Computed values

compound  case  functional  remark  initial-state component of the Mo 3d5/2 chemical shift with respect to molybdenum bonded to 2 oxygen and 2 chlorine atoms in gaseous MoO<sub>2</sub>Cl<sub>2</sub> [eV]
Si(111)-2×2 with adatoms plus rest atoms, clean  Mo atom (in ClMoO2; bonded to 2 O and Cl, and to Si of the surface) of reacted MoO2Cl2 (split into ClMoO2 (on Si) and Cl (on Si)), at a coverage of 0.65/nm²  r2SCAN ΔSCF on r2SCAN+rVV10 geometries  not checked against measurements; the real surface's full reconstruction is left out; other products may be lower; about the mean of a spin-split line; less sure for a transition metal in a compound  -2.34